With r2SCAN, we obtain for Li7AsF4 (space group P4/mmm) a density of 2.62 g/cm³, an energy above competing phases of 99 meV/atom and a cohesive energy of 3.74 eV/atom.
Calculations on ErPdAl2 (space group Cmcm) with PBE yield a density of 7.22 g/cm³, an energy above competing phases of -22 meV/atom and a states at Fermi level of 0.48 per eV per atom.